DFT results

At the r2SCAN+rVV10 with HSE06 band edges level, P-3m1 HfS2(0001) on P42/mmc PtS(100) shows a valence offset (film less substrate) of -1.01 eV and a conduction offset (film less substrate) of -0.726 eV.